When a substitutional Pt impurity at the Ga site (PtGa) in rock-salt GaN (1 in 27) is calculated with r2SCAN, the theoretical widest DOS gap near the Fermi level EF is 1.119 eV and the theoretical energy of the lowest unoccupied state relative to the highest occupied state is 0.000 eV. When undoped GaN (P63mc) is measured, the band gap is 3.45 eV (298 K, direct).
We ran PET-MAD-S 1.6+D3(BJ) (machine-learned potential) on an atomically thin sheet of SnPtS2Se2 (Cm, no. 8) (4 layers) and found that its energy of cleavage is 0.36 J/m^2.
When the (010) surface of Sr2ZnNBi (P2_1/m, no. 11) (4.2 Å film) is calculated with r2SCAN+D3(BJ)-ATM, the ionisation energy is 2.50 eV.
When the (010) surface of MgZnSe2 (Pmc21) (14.2 Å film) is calculated with HSE06, the ionisation energy is 6.48 eV.